Simulation summary

We ran MACE-MPA-0 (machine-learned potential) on Ti2RuNiP2 (I-42d) and found that its V/N is 14.9 Å³/atom.

We ran DFT-LDA on C18H12AgS12 (P-1) (remark: doubtful: it includes the strain energy of another functional's geometry) and found that its formation energy is 0.09 eV/atom.

We ran r2SCAN+rVV10 on HfZrSr₂O₆ (Fm3̄m, #225) and found that its V/N is 14.0 Å³/atom.

We ran r2SCAN+D3(BJ) on Al₂Ca₂Te₅ (P3̄m1, #164) (-0.8% (0001) biaxial strain) and found that its E_strained − E_unstrained is 1.027 meV per atom and its mean biaxial stress (tension positive) is -0.625 GPa.

We ran SOGGA on Al₄IrCaSi₂ (P4/mmm, #123) and found that its V/N is 17.7 Å³/atom.

When CaNi4In2Sn (R-3m) is calculated with hybrid DFT (HSE06), the bulk elastic modulus is 54 GPa.

We ran PET-OMat-S (machine-learned potential) on GaNa₃I₄ (I4/mmm, #139) (uniaxial strain ε = -1.5% along [110]) and found that its E_strained − E_unstrained is 0.464 meV per atom and its tension-positive uniaxial stress is -0.281 GPa.

When NbBaP₂ (R3̄m, #166) is calculated with rev-vdW-DF2, the lowest optical phonon frequency at Γ (imaginary shown as negative) is 82.35 1/cm.

We ran PET-OMAD-S (machine-learned potential) on Cu₃La₃Sb₄ (I4̄3d, #220) (under 6 GPa pressure) and found that its V/N is 21.7 Å³/atom.

When SnZn₂Ba₂ (C2/c, #15) is calculated with DFT (r2SCAN), the formation energy is -0.40 eV/atom.

When SnRh (Pnma, #62) (+2.4% (100) biaxial strain) is calculated with DFT (r2SCAN), the maximum first-shell bond length around rhodium is 2.867 angstrom and the strain component in the direction normal to (100) is -2.163 %.

When A15 Fe (Pm-3n) is calculated with DFT (PBEsol), the total magnetic moment per atom is 2.06 μ_B/atom. In the lab, Fe (Im-3m) shows a saturation moment per atom of 2.216 μB (near 0 K).

We ran DFT (PBEsol) on RhMn₃ (P4̄m2, #115) (sheared by +3.6% between the [001] and [110] axes) and found that its mean nearest-neighbour (NN) spacing is 2.498 angstrom, its shortest Mn–X distance (X in the first shell) is 2.496 angstrom and its maximum first-shell bond length around manganese is 2.636 angstrom.

We ran vdW-DF3-opt1 on TiMo5 (Cmmm) (on the lattice of HfMo5) and found that its electronic DOS in a window of about ±0.2 eV centered on the Fermi energy is 0.498 states/eV per atom.

When In₄GaP₄Bi (R3m, #160) (-1% (0001) biaxial strain) is calculated with GFN1-xTB (tight binding), the E_strained − E_unstrained is 1.786 meV per atom and the mean biaxial stress (tension positive) is -1.035 GPa.

We ran DFT (PBEsol) on ordered Al₀.₈₇₅In₀.₁₂₅As (P3̄m1, #164) and found that its 589 nm reflectivity is 59.52 %, its n(589 nm) is 3.623, its extinction coefficient at 589 nm is 3.798, its n(193 nm) is 0.821 and its extinction coefficient at 193 nm is 2.781.